Formula; Space group; System; Functional; Remark; Result
CuInHf2O6; R3; neutral In-on-Hf antisite (site 1 of 2), 40-atom cell; rVV10; doubtful; net spin moment of the cell 1 μB
Al4Zr2C5; R-3m; lead substituting for zirconium, 1-in-6 replacement; MS-PBEl; -; density of states within about 0.4 eV of the Fermi level 0.160 states/eV per atom
CuSiO3; Pmma; Ag substituting for Cu, 1 in 8; r2SCAN+rVV10; "not the ground state; doubtful"; lattice constant a 8.650 Å
Pd2Cu9Au3; I4/mmm; -; EAM (force field); -; volume 14.5 Å³/atom
VPt3Se5Te3; P3m1; bismuth substituting for platinum (site 3 of 3), 1-in-9 replacement; r2SCAN+D3(BJ); -; substitution energy 1.65 eV
Fe5Co4; I4/mmm; -; EAM (force field); without LO-TO splitting; highest zone-center phonon frequency 292 cm-1
(110) Ti2MoAu surface; Fm-3m; 6.7-Å-thick slab; optB88-vdW; doubtful: it includes the strain energy of another functional's geometry; surface energy 2.15 J/m2
(010) Ta2Mo2C3 surface; C2/m; 7.7-Å-thick slab; DFT-HSE06; -; theoretical band gap 0.00 eV
HfPdNiAl; P-6m2; neutral aluminum-on-palladium antisite, vs. pure elements, 32 atoms/cell; DFT-PBEsol; -; formation energy 0.85 eV
Cu2CoGeO5; C2/m; -; PET-OMat-S (machine-learned potential); -; bulk modulus 101 GPa
Y2Cu3Zn4Al; P-4m2; neutral copper-on-zinc antisite (site 1 of 3), cell size N_atoms = 40; DFT-HSE06; -; density of states within about 0.4 eV of the Fermi level 0.446 states/eV per atom
Hf3SSe2Te3; R3; nanosheet, 2 layers thick; DFT (LDA); -; density of states within about 0.2 eV of the Fermi level 0.229 states/eV per atom